formula  space group  method  remark  G_H [GPa]  E_VRH [GPa]  frequency of the highest optical mode at Γ in the computed cell [cm⁻¹]  ν_H  aggregate compressional wave velocity V_P [km s⁻¹]  v_t (polycrystal) [km s⁻¹]
TiRuPtCu  #47  SevenNet-l3i5 (machine-learned potential)  doubtful: it relaxed to a cell whose proportions differ from the given one's by over 8%  56.84  155.8  210.3  0.371  4.836  2.193